First-principles data

[RPBE at r2SCAN's lattice] α-quartz SiO2 (#154), C_O–Al_Si, charge +3, C1 symmetry, local vibrational mode: the only one, mainly a stretch of O-C (remark: its lab check passed, but had no case like this; the structure may be metastable in r2SCAN): harmonic frequency = 2276 cm^-1